{"compound": "polar dissociation of an isolated WCl3 molecule to WCl2⁺ and Cl⁻ by electron impact", "method": "ωB97M-V//ωB97X-D3(BJ)", "remark": "not checked against measurements", "thermochemical threshold energy at 0 K [eV]": 8.91}
{"compound": "electron-attachment-induced fragmentation of an isolated Mo(O2CH)3 molecule into isomerized Mo(O2CH)2⁻ and O2CH", "method": "B2GP-PLYP-D3(BJ)//ωB97X-D3(BJ)", "remark": "not checked against measurements; a ground state's spin is unsure", "thermochemical threshold energy at 0 K [eV]": 3.63}
{"compound": "gas-phase ion-pair formation e⁻ + Et2S → CH3CH2SCH2⁺ + CH3⁻ + e⁻", "system": "parent molecule: diethyl sulfide", "method": "ωB97M-V//ωB97X-D3(BJ)", "remark": "not checked against measurements", "thermochemical threshold energy at 0 K [eV]": 10.21}
{"compound": "the gas-phase dissociative electron attachment e⁻ + TiCl2(NMe2)2 → TiCl(NMe2)2⁻ + Cl", "method": "ωB97M-V//ωB97X-D3(BJ)", "remark": "not checked against measurements; a ground state's spin is unsure", "thermochemical threshold energy at 0 K [eV]": 3.75}